| Formula | Method | Remark | Result |
|---|---|---|---|
| GaAs0.25Sb0.75/AlAs heterojunction (substrate: In0.3125Ga0.6875As(110)) | HSE06 + SOC | - | electron barrier from the first layer into the second 0.0601 eV; hole barrier from the first layer into the second 1.35 eV; calculated first layer's gap 0.480 eV; calculated second layer's gap 1.90 eV |
| GaSb/In0.25Al0.75As heterojunction (substrate: AlAs0.55Sb0.45(001)) | HSE06 + SOC | - | electron barrier from the first layer into the second -0.0919 eV; hole barrier from the first layer into the second 1.19 eV; calculated first layer's gap 0.650 eV; calculated second layer's gap 1.75 eV |
| Si/Ge0.96875Sn0.03125 heterojunction (substrate: Si0.95Ge0.05(001)) | HSE06 + SOC | - | electron barrier from the first layer into the second 0.409 eV; hole barrier from the first layer into the second -1.10 eV; calculated first layer's gap 1.09 eV; calculated second layer's gap 0.395 eV |
| In0.3125Al0.6875Sb/In0.3125Al0.6875As0.25Sb0.75 heterojunction (substrate: In0.3125Al0.6875Sb(001)) | HSE06 + SOC | - | electron barrier from the first layer into the second -0.304 eV; hole barrier from the first layer into the second 0.0227 eV; calculated first layer's gap 1.34 eV; calculated second layer's gap 1.06 eV |
| In0.875Ga0.125As/Al0.5Ga0.5As0.5Sb0.5 heterojunction (substrate: In0.375Al0.625As(001)) | HSE06 + SOC | - | electron barrier from the first layer into the second 1.16 eV; hole barrier from the first layer into the second -0.0767 eV; calculated first layer's gap 0.376 eV; calculated second layer's gap 1.46 eV |
| Ge/GaAs0.8125Sb0.1875 heterojunction (substrate: GaAs(110)) | HSE06 + SOC | this method failed a lab check: barrier for electrons | electron barrier from the first layer into the second 0.0621 eV |
| β-Al0.75In0.25GaO3/β-Al1.5In0.5O3 on β-Al0.75In0.25GaO3(010) | a dielectric-dependent hybrid + SOC | - | electron barrier from the first layer into the second 0.272 eV; calculated first layer's gap 5.55 eV; calculated second layer's gap 6.10 eV |
| Al0.5625Ga0.4375N/Al0.125Ga0.875N heterojunction (substrate: GaN(0001)) | HSE06 + SOC | - | electron barrier from the first layer into the second -0.518 eV; calculated first layer's gap 4.22 eV; calculated second layer's gap 3.47 eV |
| β-Al0.25Ga1.75O3/β-AlIn0.25Ga0.75O3 heterojunction (substrate: β-AlIn0.25Ga0.75O3(−201)) | a dielectric-dependent hybrid + SOC | - | electron barrier from the first layer into the second 0.472 eV; calculated first layer's gap 5.29 eV; calculated second layer's gap 5.77 eV |
| Ge/In0.1875Al0.625Ga0.1875P heterojunction (substrate: Ge(110)) | HSE06 + SOC | this method failed a lab check: barrier for electrons | electron barrier from the first layer into the second 0.0921 eV |
| In0.4375Ga0.5625As/AlAs heterojunction (substrate: In0.375Ga0.625As(001)) | HSE06 + SOC | - | electron barrier from the first layer into the second 0.541 eV; hole barrier from the first layer into the second 0.489 eV; calculated first layer's gap 0.723 eV; calculated second layer's gap 1.75 eV |
| In0.8125Ga0.1875As/In0.0625Al0.9375As0.625Sb0.375 on InAs(001) | HSE06 + SOC | - | electron barrier from the first layer into the second 1.01 eV; hole barrier from the first layer into the second 0.0297 eV; calculated first layer's gap 0.262 eV; calculated second layer's gap 1.30 eV |
| PbTiO3/CaSn0.75Ge0.25O3 heterojunction (substrate: CaTiO3(001)) | a dielectric-dependent hybrid + SOC | this method failed a lab check: barrier for electrons | electron barrier from the first layer into the second 0.791 eV |
| In0.5Ga0.5As0.9375P0.0625/In0.625Al0.375As0.75P0.25 heterojunction (substrate: InP(001)) | HSE06 + SOC | - | electron barrier from the first layer into the second 0.423 eV; hole barrier from the first layer into the second 0.249 eV; calculated first layer's gap 0.698 eV; calculated second layer's gap 1.37 eV |
| Si0.03125Ge0.96875/Si0.25Ge0.75 heterojunction (substrate: Si0.5Ge0.5(001)) | HSE06 + SOC | - | electron barrier from the first layer into the second -0.0948 eV; hole barrier from the first layer into the second 0.224 eV; calculated first layer's gap 0.719 eV; calculated second layer's gap 0.848 eV |
| In0.4375Ga0.5625As0.625P0.375/In0.5Al0.3125Ga0.1875P heterojunction (substrate: GaAs(001)) | HSE06 + SOC | - | electron barrier from the first layer into the second 0.389 eV; hole barrier from the first layer into the second 0.609 eV; calculated first layer's gap 1.20 eV; calculated second layer's gap 2.20 eV |
| In0.5625Al0.3125Ga0.125As/In0.75Al0.25As heterojunction (substrate: InP(001)) | HSE06 + SOC | - | electron barrier from the first layer into the second -0.103 eV; hole barrier from the first layer into the second -0.0878 eV; calculated first layer's gap 1.07 eV; calculated second layer's gap 0.878 eV |
| In0.125Ga0.875As0.8125P0.1875/In0.25Al0.75P heterojunction (substrate: In0.25Al0.75P(001)) | HSE06 + SOC | - | electron barrier from the first layer into the second -0.0912 eV; hole barrier from the first layer into the second 0.925 eV; calculated first layer's gap 1.36 eV; calculated second layer's gap 2.20 eV |
| Hg0.0625Zn0.9375Te/MgSe heterojunction (substrate: Zn0.875Cd0.125Te(001)) | HSE06 + SOC | - | electron barrier from the first layer into the second -0.0387 eV; hole barrier from the first layer into the second 1.63 eV; calculated first layer's gap 1.74 eV; calculated second layer's gap 3.33 eV |
| Si0.375Ge0.625/Si heterojunction (substrate: Si0.75Ge0.25(001)) | HSE06 + SOC | - | electron barrier from the first layer into the second -0.384 eV; hole barrier from the first layer into the second 0.531 eV; calculated first layer's gap 0.814 eV; calculated second layer's gap 0.961 eV |
| In0.5Ga0.5As/In0.6875Al0.25Ga0.0625P on In0.25Al0.75As(001) | HSE06 + SOC | - | electron barrier from the first layer into the second 0.580 eV; hole barrier from the first layer into the second 0.670 eV; calculated first layer's gap 0.727 eV; calculated second layer's gap 1.98 eV |
| β-Al0.25Ga1.75O3/β-AlIn0.5Ga0.5O3 heterojunction (substrate: β-Ga2O3(010)) | a dielectric-dependent hybrid + SOC | - | electron barrier from the first layer into the second -0.192 eV; calculated first layer's gap 5.24 eV; calculated second layer's gap 5.14 eV |
| In0.5625Ga0.4375As/In0.4375Al0.4375Ga0.125As heterojunction (substrate: InP(001)) | HSE06 + SOC | - | electron barrier from the first layer into the second 0.460 eV; hole barrier from the first layer into the second 0.232 eV; calculated first layer's gap 0.601 eV; calculated second layer's gap 1.29 eV |
| NaNbO3/LaAlO3 heterojunction (substrate: LaAlO3(001)) | a dielectric-dependent hybrid + SOC | this method failed a lab check: barrier for electrons | electron barrier from the first layer into the second 2.24 eV |